PET-OMAD-S (machine-learned potential) predicts that MoW2ZrN4 (No. 10) has a heat of formation of -0.73 eV per atom.

SevenNet-l3i5+D3(BJ) (machine-learned potential) gives ZrAl6SrO12 (No. 5) (under biaxial strain of -1% in the (100) plane) a V/N of 11.9 A^3/atom.

GW (G0W0@PBE) gives CsCdAs3O6 (R3) a theoretical lowest direct band-gap energy E_dir of 4.375 eV.

PBE predicts that CoFe3Li4O8 (No. 166) (-0.5% uniaxial deformation along [0001]) has a DOS near E_F (about ±0.4 eV) of 0.552 states/eV per atom, a spin polarization near the Fermi level of 0.93 % and a maximum site-projected spin moment of 3.698 μB.